Calculated properties

PuSbCl6 [R-3, rhombohedral]
functional: r2SCAN+rVV10
NN Sb–Cl separation: 2.66 angstrom
NN Pu–Cl separation: 2.73 angstrom

C2H8ClN5O [P-1, triclinic]
functional: r2SCAN+rVV10
NN H–O separation: 0.98 angstrom
NN H–N separation: 1.02 angstrom
NN C–H separation: 1.08 angstrom
NN C–N separation: 1.30 angstrom
NN H–Cl separation: 2.09 angstrom

Ni9Ga2Sb [P4/mmm, tetragonal]
functional: DFT (r2SCAN)
NN Ni–Ga separation: 2.49 angstrom
Ni–Ni nearest-neighbor distance: 2.49 angstrom
NN Ni–Sb separation: 2.55 angstrom

CaB2S4 [P21/c, monoclinic]
functional: DFT (r2SCAN)
NN B–S separation: 1.88 angstrom
NN Ca–S separation: 2.85 angstrom

EuBe13 [Fm-3c]
functional: DFT (r2SCAN)
Be–Be nearest-neighbor distance: 2.15 angstrom
NN Eu–Be separation: 3.03 angstrom

IrPt5 [C2/m, monoclinic]
functional: DFT (r2SCAN)
NN Ir–Pt separation: 2.73 angstrom
Pt–Pt nearest-neighbor distance: 2.75 angstrom

Sr7Pd2Ag2 [Imm2, orthorhombic]
functional: DFT (r2SCAN)
NN Sr–Pd separation: 3.15 angstrom
NN Sr–Ag separation: 3.28 angstrom

Yb2Pt [Pnma]
functional: DFT (r2SCAN)
NN Yb–Pt separation: 2.86 angstrom